Q: What does DFT (r2SCAN) give for the InNi₂Zr₂ (100) surface in Cmmm (7.8 Å thick layer)?
A: The D(E) averaged from about 0.2 eV below to about 0.2 eV above EF is 0.880 states/eV per atom.

Task: estimate the DFT (PBEsol) result for a thin (101̄0)-oriented layer of InCu (t ≈ 11 Å, outermost In atoms replaced with Al).
Answer: D(E) averaged from about 0.2 eV below to about 0.2 eV above EF 0.464 states/eV per atom

Q: What does hybrid DFT (HSE06) give for the SnAu₃Ag (110) surface in C2/c (9.1 Å thick layer)?
A: The D(E) averaged from about 0.2 eV below to about 0.2 eV above EF is 0.226 states/eV per atom.

Q: What does DFT (PBEsol) give for the Zr₂Hf₆N (111) surface in Fm3̄m (10.3 Å thick layer)?
A: The D(E) averaged from about 0.2 eV below to about 0.2 eV above EF is 1.199 states/eV per atom.

Q: What does r2SCAN+SOC give for the RhSrBaGe (112̄0) surface in R3m (6.5 Å thick layer)?
A: The D(E) averaged from about 0.2 eV below to about 0.2 eV above EF is 0.771 states/eV per atom.

Task: estimate the WC result for PdCo₂Si₂ in P4/mbm.
Answer: D(E) averaged from about 0.2 eV below to about 0.2 eV above EF 0.545 states/eV per atom

Task: estimate the rVV10 result for a nanosheet of Ni₅AsTe₂ in I4/mmm (3 ML).
Answer: D(E) averaged from about 0.2 eV below to about 0.2 eV above EF 0.841 states/eV per atom

Q: What does DFT (PBEsol) give for the InCuAgPd₂ (112̄0) surface in R3m (4.3 Å thick layer)?
A: The D(E) averaged from about 0.2 eV below to about 0.2 eV above EF is 0.675 states/eV per atom.

Q: What does DFT (PBEsol) give for the Ir₅MoV₄ (110) surface in P4/mmm (5.8 Å thick layer)?
A: The D(E) averaged from about 0.2 eV below to about 0.2 eV above EF is 1.189 states/eV per atom.

Q: What does mBEEF give for a thin (010)-oriented layer of Pd₄InSb₃ (≈11-Å-thick layer, indices in the ordered crystal's lattice basis) (remark: doubtful: the cells may differ in a second way, such as a distortion that only some of them made, so their differences needn't come from the stated change)?
A: The D(E) averaged from about 0.2 eV below to about 0.2 eV above EF is 0.651 states/eV per atom.

Q: What does DFT (PBEsol) give for the CrTiHf₂C₄ (010) surface in C2/m (4.7 Å thick layer)?
A: The D(E) averaged from about 0.2 eV below to about 0.2 eV above EF is 0.482 states/eV per atom and the maximum local spin moment is 0.000 Bohr magnetons.

Q: What does DFT (r2SCAN) give for the (001) surface of Ti8Ir2Ga in C2/m (11.9 Å film)?
A: The D(E) averaged from about 0.2 eV below to about 0.2 eV above EF is 0.931 states/eV per atom.

Q: What does hybrid DFT (HSE06) give for the (10-10) surface of Sc2Au4ZnGa in R-3m (5.3 Å film)?
A: The D(E) averaged from about 0.2 eV below to about 0.2 eV above EF is 0.469 states/eV per atom.

Task: estimate the DFT (PBEsol) result for a thin (100)-oriented layer of InSrN (thickness t ≈ 10 Å (ordered-cell indices), Ag substitution at the outermost In sites).
Answer: D(E) averaged from about 0.2 eV below to about 0.2 eV above EF 0.673 states/eV per atom

Q: What does hybrid DFT (HSE06) give for the (11-20) surface of NbNi2Al in P63/mmc (10.0 Å film)?
A: The D(E) averaged from about 0.2 eV below to about 0.2 eV above EF is 0.417 states/eV per atom.

Q: What does hybrid DFT (HSE06) give for InAgAu₂Co in P3m1?
A: The D(E) averaged from about 0.2 eV below to about 0.2 eV above EF is 0.275 states/eV per atom, the spin polarization near EF is -8.12 % and the maximum local spin moment is 2.039 Bohr magnetons.

Q: What does MVS give for the L12 In₃Yb (111) surface (10.5 Å thick layer) (remark: doubtful)?
A: The D(E) averaged from about 0.2 eV below to about 0.2 eV above EF is 0.584 states/eV per atom.

Task: estimate the DFT (PBEsol) result for AlAgLa₄ in P4/mmm.
Answer: D(E) averaged from about 0.2 eV below to about 0.2 eV above EF 1.050 states/eV per atom, VRH shear modulus G 17.31 GPa, Hill Young's modulus EH 44.82 GPa, c11 58.41 GPa, c12 40.54 GPa and c13 26.52 GPa

Task: estimate the hybrid DFT (HSE06) result for a thin (110)-oriented layer of ZnCoFe (t ≈ 10 Å, outermost Co atoms replaced with Ir).
Answer: D(E) averaged from about 0.2 eV below to about 0.2 eV above EF 0.187 states/eV per atom, spin polarization near EF 24.61 % and maximum local spin moment 3.357 Bohr magnetons

Q: What does hybrid DFT (HSE06) give for the (110) surface of ZrTaIr2 in P4/mmm (4.2 Å film)?
A: The D(E) averaged from about 0.2 eV below to about 0.2 eV above EF is 0.639 states/eV per atom.

Task: estimate the DFT (r2SCAN) result for Ti in P6/mmm.
Answer: D(E) averaged from about 0.2 eV below to about 0.2 eV above EF 0.839 states/eV per atom and Fermi velocity averaged over the Fermi surface 2.239 10⁵ m/s

Q: What does r2SCAN+SOC give for the WTa₅ (010) surface in Cmmm (13.9 Å thick layer)?
A: The D(E) averaged from about 0.2 eV below to about 0.2 eV above EF is 1.210 states/eV per atom.

Q: What does DFT (r2SCAN) give for CuNiPdLa₂ in P2₁/m?
A: The D(E) averaged from about 0.2 eV below to about 0.2 eV above EF is 0.674 states/eV per atom, the VRH shear modulus G is 14.89 GPa, the Hill Young's modulus EH is 41.01 GPa, the Poisson's ratio from the Hill-averaged bulk and shear moduli is 0.377, the aggregate compressional wave velocity VP is 3.131 km/s and the transverse sound velocity vt of the polycrystalline aggregate is 1.391 km/s.

Task: estimate the HSE12s result for the ZnLaSi (112̄0) surface in P6₃/mmc (8.3 Å thick layer).
Answer: D(E) averaged from about 0.2 eV below to about 0.2 eV above EF 0.578 states/eV per atom